First-principles data

When monoclinic (P21/c) Hf0.5Zr0.5O2 with Sn on 6.25% of the cation sites (clamped to the polar phase's (111) plane at +2% biaxial strain, in its own lowest orientation, one quasi-random Hf15Zr15Sn2O64 cell) is calculated with DFT (LDA) (remark: not checked against measurements), the minimum pseudocubic lattice parameter is 4.907 Å, the intermediate pseudocubic lattice constant is 5.062 Å and the longest cell edge in the pseudocubic setting is 5.277 Å.
We ran r2SCAN+rVV10 on a surface Ga atom (bonded to 5 O, and to O of the adsorbate; 1.7 Å below the adsorbate-free surface's top heavy atom) beside reacted HCOOH (split into CHO2 (on Ga) and H (on O)) on hydroxylated β-Ga<sub>2</sub>O<sub>3</sub>(010) (5.8 terminal OH/nm², 5.8 bridging OH/nm²) (coverage 0.73 per nm²) (remark: other products may be lower) and found that its smallest bond length d(Ga–O) is 1.91 Å, its length of the longest gallium–oxygen bond is 2.12 Å and its bond length between surface Ga and adsorbate O is 2.03 Å.
When CH<sub>2</sub>OH on CH<sub>2</sub>CHCH<sub>2</sub>/Mo(321) at a precoverage of 2.7 CH<sub>2</sub>CHCH<sub>2</sub>/nm² (1.11 nm² cell) is calculated with rev-vdW-DF2 (remark: this method missed its lab check on clean surfaces), the E<sub>form</sub> (ref. CH<sub>4</sub>(g), H<sub>2</sub>O(g), H<sub>2</sub>(g)) is 0.61 eV and the ΔE<sub>ads</sub> relative to the clean surface (positive = weaker adsorption) is 0.31 eV.
When a nearest-neighbor S<sub>P</sub>–H<sub>i</sub> pair in zinc-blende GaP (charge 0, atom: P with 4 Ga at 2.33 to 2.37 Å, 2.8 Å from the defect) is calculated with r2SCAN ΔSCF (remark: such values missed their lab check, which had only other elements; one k-point can split like atoms by about 0.3 eV), the P 2p core-level shift relative to the perfect crystal is -0.15 eV, the initial-state term of ΔE<sub>B</sub>(P 2p) (defective minus perfect crystal) is -0.15 eV and the screening contribution to the P 2p binding-energy shift with respect to the pristine crystal is 0.00 eV.
When gaseous SeCl(NHMe) (name: chloro(methylamido)selenium) is calculated with binary-encounter-Bethe (BEB) theory on G0W0 levels//ωB97X-D3(BJ) (remark: not checked against measurements), the total electron impact ionisation cross-section at 10 eV is 0.221 Å², the total electron impact ionisation cross-section at 12 eV is 0.911 Å², the total electron impact ionisation cross-section at 15 eV is 2.63 Å², the total electron impact ionisation cross-section at 20 eV is 5.70 Å², the total electron impact ionisation cross-section at 30 eV is 9.85 Å² and the total electron impact ionisation cross-section at 50 eV is 13.0 Å².
When *(CH<sub>3</sub>)<sub>3</sub>CNH<sub>2</sub> → *CH<sub>3</sub>C(CH<sub>2</sub>)(CH<sub>3</sub>)NH<sub>2</sub> + *H on Ru(0001) predosed with fluorine to 11.8 atoms nm⁻² (1.02 nm² cell) is calculated with harmonic transition-state theory on optB88-vdW//rev-vdW-DF2 (remark: the same calculation in rev-vdW-DF2 missed its lab check on clean surfaces' barriers; the barrier may be too high, as the path starts above the reactants' lowest state; may be too fast, as any rise to the separated fragments isn't counted), the log10(k<sub>1</sub>/s⁻¹), forward step, T = 200 °C is -2.7, the log10(k<sub>1</sub>/s⁻¹), forward step, T = 300 °C is -0.2 and the log10(k<sub>1</sub>/s⁻¹), forward step, T = 400 °C is 1.6.
When Pt(CH3)3Cp adsorbed on Pt(111) is calculated with rev-vdW-DF2, the ZPE change on adsorption is -0.04 eV, the q<sub>ads</sub> (Bader) is 0.32 e, the work-function difference between the surface with and without the adsorbate, one adsorbate per 1.29 nm² is -1.77 eV and the highest unscaled harmonic adsorbate frequency ω<sub>max</sub> is 3122 cm-1.
When the etch step (*N)2Si(OH)2 + HF(g) → (*N)SiF(OH)2 + *NH (HF breaking the Si-N back bond; once the site has reacted with 1 H2O; the site also has a dative bond to *NH2) on β-Si<sub>3</sub>N<sub>4</sub>(0001) with surface group densities of 6.0 nm⁻² for NH<sub>2</sub> and 6.0 nm⁻² for NH (1.50 nm² cell) is calculated with HSE06-D3(BJ)//r2SCAN+rVV10 with a CCSD(T) cluster correction (remark: not checked against measurements; includes the relief of any strain from the step before; other bonds change too), the reaction energy from separated reactants to product is -1.79 eV.
We ran PW6B95-D3(BJ)//ωB97X-D3(BJ) on the reactant complex of the gas-phase reaction CoCp2 + Si(OCH3)(OSiH3)3 → Co(CH3O)Cp + Si(OSiH3)3(cyclo[CHCHCHCHCH]) (doublet; second reactant: a molecular model of a methoxy group; surface modeled: silica) (remark: not checked against measurements) and found that its enthalpy relative to the separated reactants at 298 K is -24.1 kJ/mol.
When Ge–Si bond cleavage in GeH<sub>2</sub>(SiH<sub>3</sub>)-SiH<sub>3</sub> (a cluster model of SiGe) by F⁻ in aqueous solution (6 further explicit waters, etchant at 1 mol/L, an alternative to the lowest path found, direct path with no adduct) is calculated with ωB97M-V/SMD//B3LYP-D4 (remark: this method missed its lab check; rough, as a constrained structure stands in for a saddle; ωB97M-V's barriers for Ge and SiGe are far above those from measured etch rates), the overall free-energy barrier ΔG‡ (25 °C, largest climb from the reactants or any earlier minimum) is 174.7 kJ/mol.
When Al<sub>As</sub> in B3 AlAs (charge +4, atom: Al with 3 As at 2.63 Å and 6 Al at 2.85 to 3.24 Å, part of the defect) is calculated with DFT-r2SCAN, the ground-state partial charge on aluminum from Bader analysis is 0.90 e and the change in Al Bader charge relative to the perfect crystal is -1.09 e.
We ran HSE06-D3//r2SCAN+rVV10 on AlMe2(OiPr) adsorbed on hydroxylated monoclinic HfO2(001), with 7.6 bridging OH per nm² (coverage 0.95 per nm², intact) (remark: not checked against measurements; counts from the monomer, though the vapour can be largely dimers) and found that its energy of adsorption, negative when adsorption is favorable is -2.93 eV.
When the ligand transfer F* + AlCl(CH3)2 → CH3* + AlFCl(CH3), which hands CH3 to a top Ga atom (originally bonded to 3 N and 3 F) on GaN(0001), with three F for every four top Ga atoms (1.40 nm² cell) is calculated with HSE06-D3(BJ)//r2SCAN+rVV10 (remark: r2SCAN+rVV10 missed its lab check on barriers; a barrierless path may exist; a bond has opened before the start, over an unknown barrier; other bonds change too; the polar slab has an unscreened field), the energy barrier from the adsorbed state is 0.30 eV and the overall barrier including desorption (largest rise from any state to a later one) is 3.72 eV.
When a Ga atom (bonded to 5 O; 3.46 Å from the defect) at an O vacancy (charge +2; the missing O was bonded to 1 In, 1 Ga and 2 Zn; nearest metals Zn at 1.9 Å, Ga at 2.2 Å, In at 2.6 Å, Zn at 2.7 Å and Zn at 3.0 Å) in low-density amorphous structure of InGaZnO<sub>4</sub> at 4.75 grams per cubic centimetre is calculated with DFT-r2SCAN (remark: such values missed their lab check; a learned potential made the glass; includes a lasting rearrangement of the glass), the nuclear quadrupole coupling constant C_Q of ⁷¹Ga is -20.4 MHz and the asymmetry η<sub>Q</sub> of the quadrupole coupling tensor is 0.45.
When a single Bi atom adsorbed on graphene is calculated with r2SCAN+rVV10, the shortest interatomic distance to C at the equilibrium adsorption site (lowest in energy) is 3.89 Å, the adsorption height at the most stable site, measured from the clean surface's topmost atom is 3.65 Å, the Bader charge at the most stable site is 0.03 e and the adatom local spin magnetic moment, magnitude, by Hirshfeld analysis at the energetically most favourable site is 2.85 μ_B.
When a Zn atom (bonded to 4 O; 3.42 Å from the defect) at interstitial H (charge -1; as H on metal; nearest metals In at 1.8 Å, In at 1.9 Å, Zn at 2.7 Å, Zn at 3.4 Å and In at 3.4 Å) in amorphous In-Ga-Zn oxide (In:Ga:Zn = 5:1:3) is calculated with HSE06 on r2SCAN geometries (remark: such values missed their lab check; a learned potential made the glass; usually not the lowest form at this charge; includes a lasting rearrangement of the glass), the C_Q(⁶⁷Zn) is -19.0 MHz.
When Mo(CO)5 adsorbate on Mo5Si3(110), Si-terminated is calculated with rev-vdW-DF2 (remark: this method missed its lab check; a ligand is bound by another atom than usual), the E<sub>f</sub> (vs. Mo(s), CH<sub>4</sub>(g), H<sub>2</sub>O(g), H<sub>2</sub>(g)) is 7.63 eV.
We ran HISS on N<sub>S</sub> in sphalerite (ZnS) (net spin 0 μB at charge +1 and 1 μB at charge 0) (remark: it has rearranged away from the named sites; a lower electronic state was found; such values missed their lab check) and found that its reorganisation energy λ for q = +1, starting at the q = 0 equilibrium geometry is 1.29 eV and its reorganisation energy λ for q = 0, starting at the q = +1 equilibrium geometry is 3.60 eV.
We ran ωB97X-D3(BJ) on the gas-phase protolysis WCl2F3 + HF → WClF4 + HCl and found that its distance between the newly bonded W and F atoms in the first product is 1.82 Å, its Mayer bond order between the newly bonded W and F atoms in the first product is 1.09, its Hirshfeld atomic charge of tungsten in product 1 is 0.84 e, its r_H–Cl (new bond in product 2) is 1.28 Å and its Mayer bond index for the H-Cl bond formed in the second product is 0.99.
When a silicon dangling bond bonded to three N with As substituted for the silicon atom, near the interface of Si<sub>3</sub>N<sub>4</sub> on the polar faces of GaN (5.1 Å into the amorphous Si3N4 from interface 2, the N face, (000-1), of GaN against Si3N4) is calculated with HISS (remark: one site in one model; not checked against measurements), the passivation reaction energy (negative if exothermic) exchanging atoms with grey As and Si (Fermi level at mid-gap of GaN) is 1.00 eV.
When the gas-phase dissociative electron attachment e⁻ + Zr(SiH3)(NMe2)3 → Zr(SiH3)(NMe2)2 + NMe2⁻ is calculated with PBE0-D3(BJ)//ωB97X-D3(BJ) (remark: not checked against measurements), the 0 K thermochemical threshold energy is 3.48 eV.
When the breaking of the Si-Ge bond in a cluster model of SiGe, SiH<sub>2</sub>(GeH<sub>3</sub>)-GeH<sub>3</sub>, on reaction with HF<sub>2</sub>⁻ in the aqueous phase (4 further explicit waters, etchant at 1 mol/L, associative path) is calculated with r2SCAN-D4/SMD//B3LYP-D4 (remark: this method missed its lab check; ωB97M-V's barriers for Ge and SiGe are far above those from measured etch rates), the overall free-energy barrier ΔG‡ (25 °C, largest climb from the reactants or any earlier minimum) is 82.7 kJ/mol and the base-10 logarithm of the per-bond Eyring rate in s⁻¹ at 25 °C and an etchant concentration of 1 mol L⁻¹ is -1.7.
When the reaction Si-O + CH3OH → Si-OCH3 + H-O of one molecule with one Si-O bond in non-crystalline Si<sub>2</sub>N<sub>2</sub>O (at one 1.63 Å bond picked for a low transition state, with the attacked Si bonded to 3 O and 1 N, and the leaving O to 2 Si at an angle of 122° to the bond) is calculated with transition-state theory on r2SCAN+rVV10 (remark: not checked against measurements; a learned potential made the glass; the attacked bond doesn't fully break; no tunnelling or back reaction), the base-10 logarithm of the ZPE-inclusive rate prefactor in s⁻¹ at 25 °C is 15.2, the log₁₀ k (k in s⁻¹, from the reactant complex, 400 °C) is 9.7, the log₁₀ of the pseudo-first-order rate constant per bond in s⁻¹, in equilibrium with gas at 1 bar and 400 °C is 4.4, the base-10 logarithm of the ZPE-inclusive rate prefactor in s⁻¹ at 400 °C is 14.1, the log₁₀ k (k in s⁻¹, from the reactant complex, 900 °C) is 11.3 and the log₁₀ of the pseudo-first-order rate constant per bond in s⁻¹, in equilibrium with gas at 1 bar and 900 °C is 4.2.
When the band of the O-H stretch of weakly hydrogen-bonded OH bonded to Si (the lower in wavenumber of 2 such; 2 modes per cell) at the reacting site before the step O-H* + SiMe2(NMe2)2 → O-SiMe(NMe2)2* + CH4 on α-cristobalite SiO2(101) with 4.9 single silanols per nm² (1.6 nm² cell) is calculated with r2SCAN+rVV10 (remark: such values missed their lab check in r2SCAN+rVV10; rough for a hydrogen-bonded group), the fundamental frequency in the Morse oscillator model is 3499 cm-1.